Calculated properties

Mo$_{4}$Ta$_{2}$TiW$_{2}$ in C2/m, (1 0 0) slab, 6.4 Å film | r²SCAN | work function φ 4.32 eV
AgAu$_{2}$Zn, (110)-oriented film, about 10 Å thick | r²SCAN (remark: doubtful) | work function φ 4.55 eV
CoFeTa$_{4}$ in I422, (1 0 0) slab, 12.1 Å film | vdW-DF2 | work function φ 4.03 eV
Rh$_{2}$W in I4$_{1}$/amd, (0 0 1) slab, 5.7 Å film | r²SCAN | work function φ 4.89 eV
HfSe in I4$_{1}$md, (1 0 0) slab, 8.8 Å film | r²SCAN | work function φ 4.15 eV
PdAuSn6Sb2, (100) film, about 12 Å thick (on the ordered crystal's own axes), with In for the outermost Sn | HSE06 (remark: doubtful: the cells may differ in a second way, such as a distortion that only some of them made, so their differences needn't come from the stated change) | work function φ 4.05 eV
MnP-type nickel germanide, (1 1 0) slab, 5.8 Å film | r²SCAN | work function φ 4.58 eV
Co$_{3}$Ta in P6$_{3}$/mmc, (10-10) slab, 8.8 Å film | SOGGA | work function φ 4.45 eV
AgIn$_{5}$Ni$_{2}$Pd$_{2}$ in P3m1, (11-20) slab, 4.4 Å film | r²SCAN | work function φ 4.39 eV
Nb$_{7}$Rh$_{6}$ in R-3m, (10-11) slab, 4.4 Å film | LDA | work function φ 4.03 eV
Al$_{4}$Ta$_{2}$Zr in I4/mmm, (1 0 1) slab, 8.4 Å film | r2SCAN+SOC | work function φ 4.52 eV
AuBaPd$_{2}$ in R-3m, (10-10) slab, 8.0 Å film | r2SCAN+SOC | work function φ 3.63 eV
InPdSr in Pnma, (0 0 1) slab, 16.9 Å film | vdW-DF-cx | work function φ 1.86 eV
LiO$_{3}$Ru in R-3c, (11-20) slab, 10.1 Å film | r²SCAN | work function φ 5.74 eV
Al$_{2}$ScSi$_{2}$ in P-3m1, (0001) slab, 12.3 Å film | EV93 | work function φ 3.83 eV
Co$_{2}$Fe$_{2}$Ge in R-3m, (0001) slab, 12.4 Å film | LDA | work function φ 4.46 eV
Au$_{3}$Hf$_{2}$ in P4/nmm, (1 0 0) slab, 7.0 Å film | r2SCAN+SOC | work function φ 4.02 eV
Pt$_{2}$Se$_{3}$Te, v$_{Pt}$[0] (next to 4 Se and 2 Te) in a sheet, 24-atom cell | HSE06+D3(BJ) (remark: doubtful) | work function φ 5.51 eV
AuGaN$_{2}$Zr$_{4}$ in P-6m2, (11-20) slab, 8.1 Å film | BEEF-vdW | work function φ 3.43 eV
InNiPdY, (110)-oriented film, about 9 Å thick, with Pb for the outermost In | r²SCAN | work function φ 3.36 eV
AgMg$_{2}$Ni in Fm-3m, (1 1 0) slab, 11.1 Å film | LDA | work function φ 4.23 eV
FeNiSi$_{2}$Zr in I-4m2, (1 0 0) slab, 5.6 Å film | r²SCAN (remark: doubtful) | work function φ 4.55 eV
GaInTe in P3m1, (11-20) slab, 6.2 Å film | GGA-PBEsol | work function φ 3.83 eV
MgPd$_{8}$ in I4/mmm, (1 0 0) slab, 8.2 Å film | HSE06 | work function φ 4.48 eV
Ba3Au4 in Immm, (100) surface, 10.9 Å film | LDA | work function φ 2.21 eV
AuIrTi in C2/m, (1 0 0) slab, 8.7 Å film | GAM | work function φ 4.64 eV
HfZrC in P3m1, (11-20) surface, 6.5 Å film | r2SCAN+SOC | work function φ 3.19 eV
Pd$_{3}$Ta in P6$_{3}$/mmc, (10-11) slab, 13.2 Å film | r²SCAN | work function φ 4.19 eV
perovskite CaNbO$_{3}$, (0 0 1) slab, 8.2 Å film | mBEEF | work function φ 2.80 eV
TaNb6Mo2 in C2/m, (100) surface, 9.7 Å film | MS1 | work function φ 3.71 eV
FeInTi$_{2}$, (110)-oriented film, about 8 Å thick (on the ordered crystal's own axes), with Ga for the outermost In | LDA | work function φ 4.47 eV
Ca3Au9Sn2 in C2/m, (010) surface, 10.4 Å film | r2SCAN+SOC | work function φ 4.58 eV